* Hf3Si2 (space group P4/mbm), Pd_Si, doped with 12.5% palladium: PBEsol density of states within about 0.4 eV of the Fermi level 0.738 states/eV per atom
* TaMo3Se8 (space group Pm), Bi_Mo (site 3 of 3), 1 of 6 replaced: LDA (remark: doubtful: it includes the strain energy of another functional's geometry) substitution energy 4.2 eV
* Ba4Ge2O (space group P21/m), Sn substituting for Ge (site 1 of 2), 1 in 8: WC density of states within about 0.4 eV of the Fermi level 0.341 states/eV per atom
* Pt2SSe3 (space group Cm), ultrathin sheet, 2-layer stack: BEEF-vdW (remark: doubtful) ionization energy 5.7 eV